* M'-lutetium orthotantalate, +2% biaxial strain parallel to (100), zero out-of-plane strain: PBEsol mean electron mass 2.00 electron masses
* C3H3N7S3 (P-1), at 4.5 GPa: PBEsol+D3 (remark: doubtful) mean electron mass 0.88 electron masses
* monoclinic zirconium trisulphide (P2_1/m), uniaxial strain ∥ [001]: -2.25%, transverse dimensions constant: HSE06+D3 mean electron mass 0.74 electron masses
* cubic calcium nitride fluoride (Fd-3m): r2SCAN mean electron mass 0.47 electron masses
* Al3NbO7 (Pnma): PBEsol (remark: doubtful) mean electron mass 2.62 electron masses
* In2Ga5N7 (R3m): r2SCAN mean electron mass 0.11 electron masses
* trigonal K2O2Sr (P-3m1): WC (remark: doubtful: the gap is so narrow that the bands may be inverted) mean electron mass 0.23 electron masses
* monoclinic C5H5NO3S (P2_1/c), P = 3 GPa: rMS-RPBEl mean electron mass 1.89 electron masses
* monoclinic C6H14O5 (C2), P = 3 GPa: HISS mean electron mass 2.82 electron masses
* monoclinic ordered Cs1.5Na0.5AuSb (Pm): HSE06 mean electron mass 0.43 electron masses
* monoclinic CH7N7O4 (Pc), -3% equibiaxial strain in (001): r2SCAN+D4 (remark: doubtful) mean electron mass 5.84 electron masses
* C6H4ClNO2 (P-1), at 1.5 GPa: rVV10 mean electron mass 1.30 electron masses
* C3I3N3 (R-3c), at 4.5 GPa: rVV10 mean electron mass 0.78 electron masses
* triclinic C6H4F8N2O6 (P-1), uniaxial strain ∥ [100]: -1.5%, transverse dimensions constant: rVV10 mean electron mass 6.58 electron masses
* triclinic Al2Ge8H26N4 (P-1): HSE06 mean electron mass 0.57 electron masses
* rhombohedral Al5As6In2P (R3m): PBEsol (remark: doubtful) mean electron mass 0.08 electron masses
* orthorhombic Cs2Na2NiPdSe4 (Pmm2): r2SCAN mean electron mass 0.62 electron masses
* carbon dioxide-III (Cmce), P = 1 GPa: r2SCAN+D3(BJ) mean electron mass 0.72 electron masses
* monoclinic AsMgPSi (C2), atomic ordering with C2 symmetry: SCAN mean electron mass 0.35 electron masses
* rhombohedral ordered LuMo0.5W0.5N3 (R3): r2SCAN mean electron mass 0.59 electron masses
* trigonal Mg3Pb3Se5Te (P3m1), cell parameters taken from Mg3Cd3Se5Te: HSE06 mean electron mass 0.47 electron masses
* monoclinic C7H8S (P2_1), +3.6% biaxial strain parallel to (010), zero out-of-plane strain: LDA mean electron mass 1.70 electron masses
* orthorhombic ordered Ga0.2Al0.8Sb0.2As0.8 (Imm2): r2SCAN mean electron mass 0.34 electron masses
* GaAlSe2 (P-6m2), -3% biaxial strain in the (0001) plane, other dimensions held: rev-vdW-DF2 mean electron mass 0.55 electron masses
* AgRa2ReO6 (Fm-3m): r2SCAN mean electron mass 2.96 electron masses
* tetragonal ordered BeS0.5Se0.5 (I-42d): PBEsol (remark: doubtful) mean electron mass 0.35 electron masses
* orthorhombic carbon ditelluride (Pbcn), -2.4% equibiaxial strain in (001): HSE06+D3 (remark: doubtful) mean electron mass 0.68 electron masses
* chalcopyrite-type CuN2P, uniaxial strain ∥ [001]: -2.4%, transverse dimensions constant: PBEsol mean electron mass 0.41 electron masses
* SrTiSb2O8 (C2/c): r2SCAN (remark: doubtful) mean electron mass 1.10 electron masses
* tetragonal ordered In0.25Ga0.75P (P-4m2): r2SCAN (remark: doubtful) mean electron mass 0.20 electron masses
* orthorhombic Ba2BiO6Ta (Amm2): PBEsol (remark: doubtful) mean electron mass 7.43 electron masses
* monoclinic AgBiCa2Se4 (P2/m): r2SCAN (remark: doubtful) mean electron mass 0.27 electron masses